VNiPt2 [I4/mmm]
functional: r²SCAN
volumetric mass density: 15.37 g/cm^3
signed distance to the hull of all other phases (positive above): -33 meV per atom
cohesive energy (E_coh): 5.67 eV per atom
density of states at the Fermi energy: 0.79 per eV per atom

Sr15Fe2Ti8O35 [C2/c]
functional: r²SCAN
volumetric mass density: 5.11 g/cm^3
signed distance to the hull of all other phases (positive above): 9 meV per atom
cohesive energy (E_coh): 6.08 eV per atom

CsInSe4Y2 [No. 6]
functional: r²SCAN
volumetric mass density: 4.75 g/cm^3
signed distance to the hull of all other phases (positive above): 35 meV per atom
cohesive energy (E_coh): 4.45 eV per atom

CsGe2Ta8Te8 [No. 89]
functional: r2SCAN+rVV10
volumetric mass density: 8.68 g/cm^3
signed distance to the hull of all other phases (positive above): 6 meV per atom
cohesive energy (E_coh): 5.54 eV per atom
density of states at the Fermi energy: 0.14 per eV per atom

Ba7HgO28Sr6 [No. 2]
functional: r²SCAN
volumetric mass density: 5.35 g/cm^3

OsSSe [No. 29]
functional: r²SCAN
volumetric mass density: 10.20 g/cm^3
signed distance to the hull of all other phases (positive above): 20 meV per atom
cohesive energy (E_coh): 4.87 eV per atom

BaNbO6SrZr [No. 143]
functional: r²SCAN
volumetric mass density: 6.03 g/cm^3
signed distance to the hull of all other phases (positive above): 17 meV per atom
cohesive energy (E_coh): 6.64 eV per atom
density of states at the Fermi energy: 0.10 per eV per atom

B3O6Ti [No. 12]
functional: r²SCAN
volumetric mass density: 2.37 g/cm^3
signed distance to the hull of all other phases (positive above): 46 meV per atom
cohesive energy (E_coh): 6.71 eV per atom

GdMg3Be(BF4)7F4 [P1]
functional: r2SCAN+rVV10
volumetric mass density: 3.23 g/cm^3
signed distance to the hull of all other phases (positive above): 37 meV per atom
cohesive energy (E_coh): 5.33 eV per atom

Cu4Si [No. 198]
functional: r²SCAN
volumetric mass density: 8.02 g/cm^3
signed distance to the hull of all other phases (positive above): -7 meV per atom
cohesive energy (E_coh): 4.13 eV per atom
density of states at the Fermi energy: 0.26 per eV per atom
observed: Cu4Si (phase not stated): density = 7.53 g/cm³

ScTe2Zr2 [No. 139]
functional: r2SCAN+rVV10
volumetric mass density: 6.25 g/cm^3
cohesive energy (E_coh): 5.05 eV per atom
density of states at the Fermi energy: 0.765 per eV per atom

F6RbW [No. 148]
functional: r²SCAN
volumetric mass density: 4.96 g/cm^3
signed distance to the hull of all other phases (positive above): 1 meV per atom
cohesive energy (E_coh): 4.71 eV per atom

Ag15Al7Cm[BO3(OH)](BO4)7 [P1]
functional: r²SCAN
volumetric mass density: 6.30 g/cm^3
signed distance to the hull of all other phases (positive above): 97 meV per atom
cohesive energy (E_coh): 5.23 eV per atom

O3PtSr2 [No. 44]
functional: r2SCAN+rVV10
volumetric mass density: 7.64 g/cm^3
signed distance to the hull of all other phases (positive above): 70 meV per atom
cohesive energy (E_coh): 5.36 eV per atom

Al7As7Ga6MoSb7 [No. 146]
functional: r2SCAN+rVV10
volumetric mass density: 4.75 g/cm^3
signed distance to the hull of all other phases (positive above): 187 meV per atom
cohesive energy (E_coh): 3.47 eV per atom
density of states at the Fermi energy: 0.09 per eV per atom

alpha-O4TeV [No. 14]
functional: r2SCAN+D4
volumetric mass density: 5.12 g/cm^3
signed distance to the hull of all other phases (positive above): 10 meV per atom

monoclinic AlGaO3
functional: r²SCAN
volumetric mass density: 4.80 g/cm^3
signed distance to the hull of all other phases (positive above): 26 meV per atom
cohesive energy (E_coh): 5.66 eV per atom

CrB-type BMn
functional: r²SCAN
volumetric mass density: 6.54 g/cm^3
signed distance to the hull of all other phases (positive above): 11 meV per atom
cohesive energy (E_coh): 5.17 eV per atom
density of states at the Fermi energy: 0.31 per eV per atom
observed: BMn (FeB type, Pnma): density = 6.45 g/cm³ (directly measured, not X-ray, direct density measurement)

Ta8WN9 [R3m]
functional: r²SCAN
volumetric mass density: 15.17 g/cm^3
signed distance to the hull of all other phases (positive above): 43 meV per atom
cohesive energy (E_coh): 7.59 eV per atom
density of states at the Fermi energy: 0.09 per eV per atom

K2V3O8 [P4bm]
functional: r2SCAN+U
volumetric mass density: 2.87 g/cm^3
signed distance to the hull of all other phases (positive above): -16 meV per atom

Ag3Pt [No. 221]
functional: r²SCAN
volumetric mass density: 12.95 g/cm^3
signed distance to the hull of all other phases (positive above): 27 meV per atom
cohesive energy (E_coh): 3.59 eV per atom
density of states at the Fermi energy: 0.30 per eV per atom

Ba2O5Sc2 [No. 65]
functional: r²SCAN
volumetric mass density: 5.25 g/cm^3
signed distance to the hull of all other phases (positive above): 40 meV per atom
cohesive energy (E_coh): 6.33 eV per atom

Y7AlSi8O28 [P2]
functional: PBE0
volumetric mass density: 3.99 g/cm^3
signed distance to the hull of all other phases (positive above): 28 meV per atom

AlCoTe3 [No. 160]
functional: r2SCAN+rVV10
volumetric mass density: 5.91 g/cm^3
signed distance to the hull of all other phases (positive above): 103 meV per atom
cohesive energy (E_coh): 3.50 eV per atom

B32BrLi8Ti12 [No. 166]
functional: r²SCAN
volumetric mass density: 3.27 g/cm^3
signed distance to the hull of all other phases (positive above): 6 meV per atom
cohesive energy (E_coh): 5.95 eV per atom
density of states at the Fermi energy: 0.12 per eV per atom

B8ClN3Sc8 [No. 164]
functional: r²SCAN
volumetric mass density: 3.74 g/cm^3
signed distance to the hull of all other phases (positive above): 22 meV per atom
cohesive energy (E_coh): 6.23 eV per atom
density of states at the Fermi energy: 0.26 per eV per atom

O4ScV [No. 13]
functional: r2SCAN+rVV10
volumetric mass density: 4.38 g/cm^3
signed distance to the hull of all other phases (positive above): 38 meV per atom
cohesive energy (E_coh): 6.55 eV per atom
observed: O4ScV (I41/amd): density = 3600 kg/m³

NTi2Zn [No. 194]
functional: r²SCAN
volumetric mass density: 5.59 g/cm^3
cohesive energy (E_coh): 5.05 eV per atom
density of states at the Fermi energy: 0.472 per eV per atom

Mg3V2O5 [C2/m]
functional: r2SCAN+U
volumetric mass density: 4.39 g/cm^3
signed distance to the hull of all other phases (positive above): 7 meV per atom

Cd2Mg3Sc10Se3Te21Zr2 [No. 156], non-spin-polarized
functional: r2SCAN+rVV10
volumetric mass density: 5.04 g/cm^3
cohesive energy (E_coh): 4.24 eV per atom

Nd2SmPa3O12 [Fddd]
functional: r²SCAN
volumetric mass density: 9.02 g/cm^3
signed distance to the hull of all other phases (positive above): 20 meV per atom

K2Mo6S3Se3 [No. 147]
functional: GGA-PBEsol
volumetric mass density: 5.40 g/cm^3
signed distance to the hull of all other phases (positive above): 2 meV per atom